Computed values

DFT-r2SCAN gives FeMn4Zr5 [P4/mmm] a Fe atomic magnetic moment μ(Fe) of 1.78 Bohr magnetons.
DFT-r2SCAN gives Ni3Si2Y [P6/mmm] an Y atomic magnetic moment μ(Y) of 0.04 Bohr magnetons and a Ni atomic magnetic moment μ(Ni) of 0.24 Bohr magnetons.
DFT-r2SCAN gives GaLa4Mg [Pm] a Mg atomic magnetic moment μ(Mg) of 0.06 Bohr magnetons.
DFT-r2SCAN predicts that Ca2F8NaPu [I4/mmm] has a Pu atomic magnetic moment μ(Pu) of 4.45 Bohr magnetons.
r²SCAN+rVV10 gives Ca3Na2PaSe6 [C2/m] a Pa atomic magnetic moment μ(Pa) of 0.98 Bohr magnetons.
DFT-r2SCAN predicts that CoMnS4 [P21/c] has a Co atomic magnetic moment μ(Co) of -2.15 Bohr magnetons and a Mn atomic magnetic moment μ(Mn) of 4.12 Bohr magnetons.
r²SCAN+rVV10 predicts that Br8CsIrTl2 [P2/m] has an Ir atomic magnetic moment μ(Ir) of 0.40 Bohr magnetons.
DFT-r2SCAN gives GaNiPt3 [Cmcm] a Ni atomic magnetic moment μ(Ni) of 0.88 Bohr magnetons.
DFT-r2SCAN predicts that Al2CoFePt2Ti2 [P-4m2] has a Ti atomic magnetic moment μ(Ti) of 0.22 Bohr magnetons, a Fe atomic magnetic moment μ(Fe) of -2.06 Bohr magnetons and a Co atomic magnetic moment μ(Co) of 1.66 Bohr magnetons.
r²SCAN+U+rVV10 gives TlCuMnBr6 [P312] a Tl atomic magnetic moment μ(Tl) of -0.04 Bohr magnetons, a Cu atomic magnetic moment μ(Cu) of 0.23 Bohr magnetons and a Mn atomic magnetic moment μ(Mn) of 4.51 Bohr magnetons.
DFT-r2SCAN predicts that Ba2O6SbSr [Fm-3m] has an O atomic magnetic moment μ(O) of 0.16 Bohr magnetons.
DFT-r2SCAN predicts that RhPd3Pt3 [R-3] has a Rh atomic magnetic moment μ(Rh) of 1.24 Bohr magnetons, a Pd atomic magnetic moment μ(Pd) of 0.38 Bohr magnetons and a Pt atomic magnetic moment μ(Pt) of 0.45 Bohr magnetons.
DFT-r2SCAN predicts that Y3ScFe8 [R3m] has a Sc atomic magnetic moment μ(Sc) of -0.78 Bohr magnetons.
r²SCAN+U predicts that BiFeNi2O6 [R3] has a Fe atomic magnetic moment μ(Fe) of 3.96 Bohr magnetons.
r²SCAN+rVV10 predicts that CsK2PuCl5 [Immm] has a Pu atomic magnetic moment μ(Pu) of 5.27 Bohr magnetons.
r²SCAN+rVV10 predicts that CeNa3Np2Se6 [C2/m] has a Ce atomic magnetic moment μ(Ce) of 1.05 Bohr magnetons and a Np atomic magnetic moment μ(Np) of 3.73 Bohr magnetons.
DFT-r2SCAN predicts that GeMnNi2 [Cmcm] has a Ni atomic magnetic moment μ(Ni) of 0.30 Bohr magnetons, a Mn atomic magnetic moment μ(Mn) of 3.80 Bohr magnetons and a Ge atomic magnetic moment μ(Ge) of -0.04 Bohr magnetons.
r²SCAN+U predicts that cobalt(II) chromate [I41md] has a Co atomic magnetic moment μ(Co) of -0.21 Bohr magnetons and a Cr atomic magnetic moment μ(Cr) of 1.68 Bohr magnetons.
DFT-r2SCAN gives BaCuNpS4 [P21/m] a Cu atomic magnetic moment μ(Cu) of -0.03 Bohr magnetons and a Np atomic magnetic moment μ(Np) of 3.09 Bohr magnetons.
Measurements on SbSeU (P4/nmm) find an ordered moment of 1.5 μB (ZrSiS type, for U). r²SCAN+rVV10 gives SbSeU [P4/nmm] a U atomic magnetic moment μ(U) of 2.58 Bohr magnetons, a Sb atomic magnetic moment μ(Sb) of -0.05 Bohr magnetons and a Se atomic magnetic moment μ(Se) of -0.05 Bohr magnetons.
DFT-r2SCAN predicts that Pt4Rh [I4/m] has a Rh atomic magnetic moment μ(Rh) of 1.01 Bohr magnetons and a Pt atomic magnetic moment μ(Pt) of 0.37 Bohr magnetons.
Experimentally, B2CeRh3 (P6/mmm) has an ordered moment of 0.56 μB (CeCo3B2 type, for Ce, localized Ce 4f contribution only, polarized neutron diffraction). DFT-r2SCAN predicts that B2CeRh3 [P6/mmm] has a Ce atomic magnetic moment μ(Ce) of 0.89 Bohr magnetons and a Rh atomic magnetic moment μ(Rh) of -0.03 Bohr magnetons.
DFT-r2SCAN predicts that Cr4ZnGeC2 [P-6m2] has a Zn atomic magnetic moment μ(Zn) of -0.04 Bohr magnetons and a Ge atomic magnetic moment μ(Ge) of 0.11 Bohr magnetons.
DFT-r2SCAN gives Al3Pt2Y2 [C2/m] an Y atomic magnetic moment μ(Y) of 0.05 Bohr magnetons and a Pt atomic magnetic moment μ(Pt) of 0.05 Bohr magnetons.